Computed values

With r2SCAN, we obtain for monoclinic LaY3Pd4 (space group Pm, monoclinic) a bulk modulus B0 of 84 GPa.
Calculations on KUO3 (space group Pm-3m) with r2SCAN+U yield a bulk modulus B0 of 146 GPa.
With r2SCAN, we obtain for Zr2Pt (space group I4/mcm) a bulk modulus B0 of 148 GPa.
Calculations on cubic neodymium iridate (space group Fd-3m, cubic) with r2SCAN yield a bulk modulus B0 of 208 GPa.